Calculated properties

With PBEsol, we obtain for the yttrium nickel oxide YNi₂O₆ (space group P-31m) a volume of 10.8 Å³ per atom.

Calculations on Sr2HgAsSb (space group Cmc21) with evGW0@r2SCAN yield a calculated band gap of 0.35 eV.

With r²SCAN, we obtain for ordered MgZnHf₀.₅Ti₀.₅Ir (space group P-4m2) an incompressibility of 146 GPa.

Calculations on Sr2GeO2Se2 (space group C2/m) (on the lattice of Sr2GeO2S2) with r²SCAN yield a hole conductivity effective mass (directional harmonic mean) of 0.795 m_0.

Calculations on MgTaPd6 (space group P4/mmm) with BLYP yield a density of states within about 0.2 eV of the Fermi energy of 0.442 states/eV per atom.

Calculations on ordered Sn₂.₅Si₀.₅C₂ (space group Cm) with r²SCAN yield a calculated band gap of 0.00 eV.

Calculations on Hf₂Pt₂Co₂ZnGa (space group P-4m2) (at a pressure of 3 GPa) with r²SCAN yield a magnetic moment of 0.38 μ_B/atom.

With r²SCAN, we obtain for Fe₂Ir₄Ni₃ intermetallic (space group C2/m) (remark: not the ground state) a calculated band gap of 0.00 eV.

With rVV10, we obtain for PbS₂ (lead(IV) sulfide) (space group P4₂/nmc) a volume of 27.0 Å³ per atom.

Calculations on V₃Cr₅ intermetallic (space group P4/mmm) with LAK yield a density of states within about 0.2 eV of the Fermi energy of 0.602 states/eV per atom.

Calculations on Mg5TeSe4 (space group Immm) (+2% biaxial strain in the (100) plane, other dimensions held) with PBEsol (remark: doubtful) yield an average electron effective mass of 0.28 m_0.

With revM11, we obtain for the silver aluminum bismuth oxide Ag₂AlBiO₄ (space group P2/m) a calculated band gap of 6.95 eV.